Computed values

HSE predicts that F on O's site next to In on Hf's site in monoclinic HfO2 (P21/c) (on the O site with 3 Hf neighbours at a mean 2.08 Å, net spin 1 μB at charge -1 and 0 μB at charge -2) (remark: one charge is never the lowest (negative U); it has rearranged away from the named sites) has a (1-/2-) level relative to the valence band maximum of 4.64 eV and a (1-/2-) level's depth below the conduction band minimum of 1.08 eV.

DD-r²SCAN gives the (Fᵢ–V_In) defect complex in bixbyite indium oxide (on the In site with 6 O neighbours at a mean 2.19 Å, net spin 2 μB at charge 0 and 1 μB at charge -1) (remark: the same atoms are lower as another defect; one charge is never the lowest (negative U)) a (0/1-) level relative to the valence band maximum of 2.51 eV and a (0/1-) level's depth below the conduction band minimum of 1.01 eV.

DD-RSH-CAM gives the point defect Ptᵢ in CdI2-type hafnium disulfide (remark: a lower state may be missing; not converged with the cell's size; spin-orbit coupling matters here, and is left out; less sure for a partly filled d or f shell; this method missed its lab check) a (3+/2+) level relative to the valence band maximum of 0.53 eV and a (3+/2+) level's depth below the conduction band minimum of 1.54 eV.

HSE gives the point defect C_O in ordered Hf₀.₅Zr₀.₅O₂ (No. 7) (on the O site with 2 Hf + 2 Zr neighbours at a mean 2.19 Å, net spin 0 μB at charge +4 and 1 μB at charge +3, in a metastable form at charge +4) (remark: it has rearranged away from the named sites) a (4+/3+) level relative to the valence band maximum of 2.48 eV and a (4+/3+) level's depth below the conduction band minimum of 3.14 eV.